MACE-MPA-0 (machine-learned potential) gives Ta2ScRbO6 (space group I-42m, #121) a V/N of 13 Å³ per atom.